Calculated properties

Formula & Symmetry & Case & Theory & Remark & Be 1s core-level binding energy shift relative to substitutional Be on the C site in charge state -2 [eV] \\
\hline
C & Fd-3m & Be on C's site next to O on C's site, charge -2, atom: Be with 1 O at 1.59 Å and 3 C at 1.64 to 1.65 Å, part of the defect & PBEsol ΔSCF on r²SCAN geometries & such values missed their lab check, which had only other elements; one k-point can split like atoms by about 0.3 eV & 1.64 \\